Simulation summary

ZnIn2SnP4 (space group I-42m) | r2SCANh | formation energy from the elements: -0.34 eV atom⁻¹
double perovskite NiMnSc2O6 | DFT-r2SCAN | formation energy from the elements: -2.78 eV atom⁻¹
ScInSe3 (space group No. 36) | r2SCAN+rVV10 | formation energy from the elements: -1.26 eV atom⁻¹
Ti3Si (space group No. 86) | DFT-r2SCAN | formation energy from the elements: -0.53 eV atom⁻¹
NdCuAg (space group No. 12) | DFT-r2SCAN | formation energy from the elements: -0.24 eV atom⁻¹
Al2TeSe2 (space group No. 109) | r2SCAN+rVV10 | formation energy from the elements: -0.85 eV atom⁻¹
Ba2Cu6P5 (space group I4/mmm) | r2SCAN+rVV10 | formation energy from the elements: -0.53 eV atom⁻¹
BaNd2CuO5 (space group P4/mbm) | r2SCAN+U+rVV10 | formation energy from the elements: -2.96 eV atom⁻¹
Sc3Sb2Se (space group No. 71) | r2SCAN+rVV10 | formation energy from the elements: -1.37 eV atom⁻¹
K3NdSb2O6 (space group No. 147) | DFT-r2SCAN | formation energy from the elements: -2.13 eV atom⁻¹
LaPtCd (space group No. 63) | DFT-r2SCAN | formation energy from the elements: -0.92 eV atom⁻¹
SnGe4O9 (space group C2) | DFT-r2SCAN | formation energy from the elements: -1.69 eV atom⁻¹
Ti3Re2Cd (space group No. 123) | rev-vdW-DF2 | formation energy from the elements: -0.32 eV atom⁻¹
Cd3Te2S (space group Imm2) | r2SCAN+rVV10 | formation energy from the elements: -0.59 eV atom⁻¹
CdGaON (space group No. 29) | DFT-HSE06 | formation energy from the elements: -0.80 eV atom⁻¹
GeSb4Se7 (space group No. 164) | r2SCAN+rVV10 | formation energy from the elements: -0.26 eV atom⁻¹
Tb2AlGe3 (space group No. 62) | DFT-r2SCAN | formation energy from the elements: -0.73 eV atom⁻¹
ilmenite-type lithium niobate (space group No. 148) | DFT-HSE06 | formation energy from the elements: -2.63 eV atom⁻¹ [experiment: LiNbO3 (R3c): formation enthalpy -1338 kJ/mol]
NaSn4Se5 (space group I4/m) | r2SCAN+rVV10 | formation energy from the elements: -0.60 eV atom⁻¹
CoNi2Sn4 (space group No. 12) | DFT-r2SCAN | formation energy from the elements: -0.07 eV atom⁻¹
CaTi5O11 (space group No. 62) | DFT-r2SCAN | formation energy from the elements: -3.36 eV atom⁻¹
LaWN3 (space group R3c) | DFT-r2SCAN | formation energy from the elements: -1.22 eV atom⁻¹
HgZn2Te3 (space group No. 44) | r2SCAN+rVV10 | formation energy from the elements: -0.41 eV atom⁻¹
Hg2Ge2Sb3P (space group C2) | r2SCAN+rVV10 | formation energy from the elements: 0.09 eV atom⁻¹